First-principles data

When the reaction NH* → H* + N* on Mo(110) is calculated with rev-vdW-DF2, the nitrogen-hydrogen distance in the activated complex (bond being broken) is 1.30 Å, the magnitude of the TS imaginary frequency with the slab atoms held fixed is 1258 1/cm, the net Bader charge on the adsorbate in the activated complex is -1.14 e and the zero-point energy contribution to the forward activation barrier is -0.19 eV. We ran rev-vdW-DF2 on the elementary step (CH3)3CNH2* → (CH3)3CNH* + H* on the N-terminated (10-11) surface of ε-phase TaN and found that its nitrogen-hydrogen distance in the activated complex (bond being broken) is 1.35 Å, its magnitude of the TS imaginary frequency with the slab atoms held fixed is 1357 1/cm, its net Bader charge on the adsorbate in the activated complex is -0.33 e and its zero-point energy contribution to the forward activation barrier is -0.19 eV. We ran rev-vdW-DF2 on the surface reaction NH3(ads) + I(ads) → NH2(ads) + HI(ads) on N/Ti-terminated TiN(100) and found that its nitrogen-hydrogen distance in the activated complex (bond being broken) is 2.90 Å, its d_TS(H-I), forming bond is 1.64 Å, its magnitude of the TS imaginary frequency with the slab atoms held fixed is 173 1/cm, its net Bader charge on the adsorbate in the activated complex is -0.55 e and its zero-point energy contribution to the forward activation barrier is -0.22 eV.